Computed values

DFT (r2SCAN) run on AgMn2TlTe4 (I-42m) finished: calculated bandgap energy = 0.85 eV
OFR2 run on Mg3GaN (Pm-3m) finished: N(E) within ~0.2 eV of EF = 0.304 states/eV per atom
DFT (r2SCAN) run on In2LuAlSe6 (R3) finished: atomic volume = 24.7 Å^3/atom
DFT (r2SCAN) run on PtSn3S7Se (R3m) finished: direction-averaged hole mass mh (harmonic mean) = 0.873 m_0
DFT (PBEsol) run on Zr2Au (C2/m) finished: N(E) within ~0.4 eV of EF = 0.669 states/eV per atom
hybrid DFT (HSE06) run on AgMg2GaS4 (I-42m), in the unit cell of AgCd2GaS4 finished: calculated bandgap energy = 3.07 eV
DFT (r2SCAN) run on Al2NP (Cm), -1% axial strain in the [100] direction finished: lattice parameter a = 11.31 Å, lattice constant b = 3.461 Å, lattice constant c = 6.069 Å, density ρ = 2.816 g/cc, mean nearest-neighbour (NN) spacing = 2.015 Å, minimum first-shell distance around P = 2.291 Å
hybrid DFT (HSE06) run on La2GaAl2Sn (Amm2) finished: atomic volume = 25.6 Å^3/atom
DFT (PBEsol) run on SrMg2TeO6 (R-3), P = 5 GPa finished: lowest ω_opt(Γ) (< 0 if imaginary) = 104.7 1/cm, orientationally averaged electronic relative permittivity εr,∞ = 3.455, direction-averaged n(0) = 1.859, birefringence n∥ − n⊥ relative to the optic axis = 0.055
MACE-MPA-0 (machine-learned potential) run on L12 NiAu3 finished: atomic volume = 16.3 Å^3/atom
SCAN+rVV10 run on CsNbCl6 (R-3m) finished: E_f = -1.79 eV/atom
MACE-MPA-0+D3(BJ) (machine-learned potential) run on Ca3ZnN2O (P4/mmm) (remark: without LO-TO splitting) finished: top zone-centre optical mode = 685 1/cm